Computed values

According to LDA, ordered Sn0.25Ge0.5Si0.25O2 (C2/m, #12) (+3% biaxial strain in the (001) plane, other dimensions held) has a harmonic mean of the directional hole effective masses of 1.435 m₀, an E(ε) − E(0) of 30.13 meV/atom and a mean in-plane stress (negative in compression) of 16.12 GPa.

According to LDA, In3GaO6 (R3) (remark: doubtful) has a harmonic mean of the directional hole effective masses of 1.682 m₀.